formula	system	theory	remark	result
bromine-doped cubic ZnS (space group F-43m), 6.25% S-site substitution, 1.6×10²¹ cm⁻³	periodic array of neutral dopants, at the undoped r2SCAN lattice, no spin-orbit coupling	TASK on r2SCAN geometries	not checked against measurements; the mass is rough, as the band is strongly mixed	band velocity at E_F normalised to the undoped value after correction for band folding by the dopant array 1.18
HfS2(P-3m1):Br_S 1.04%, 3.1×10²⁰ cm⁻³	bulk layered crystal, periodic array of neutral dopants, at the undoped r2SCAN+rVV10 lattice, no spin-orbit coupling	r2SCAN on r2SCAN+rVV10 geometries	not checked against measurements	band velocity at E_F normalised to the undoped value after correction for band folding by the dopant array 0.97; Fermi-surface spectral weight of the unfolded band 80 %; Br character of the band at the Fermi surface 0.2 %; pre-doping band weight on the replaced atom at E_F 0.2 %